Computed values

Crystal, System, Functional, "Carbon-indium distance in the transition-state geometry, for the bond that forms [Å]", "Aluminum-fluorine distance in the transition-state geometry, for the bond that forms [Å]", Interatomic Al-C distance in the activated complex (bond cleaved by the reaction) [Å], Interatomic F-In distance in the activated complex (bond cleaved by the reaction) [Å], Lower bound on the barrier's imaginary frequency along the reaction coordinate at the transition state [1/cm]
F-terminated bixbyite In₂O₃(111) (3.4 F nm⁻²), "ligand transfer F* + Al(C2H5)3 → C2H5* + AlF(C2H5)2, which hands C2H5 to a top In atom (originally bonded to 3 O and 3 F), 1.78 nm^2 surface supercell", r2SCAN+rVV10, 2.32, 1.78, 2.31, 2.80, 66